GaN (gallium nitride), Os_Ga center, μ_tot(q = +1) = 0 μB, μ_tot(q = 0) = 1 μB | HSE | ΔQ (+1/0) 2.56 amu^½ Å | largest atomic displacement between the +1 and 0 charge states 0.18 Å
monoclinic hafnium oxide, Sr_Hf center, total spin moment of 1 μB in the +1 charge state and 0 μB in the 0 charge state, with a metastable structure in the 0 charge state | DD-r2SCAN | ΔQ (+1/0) 3.08 amu^½ Å | largest atomic displacement between the +1 and 0 charge states 0.29 Å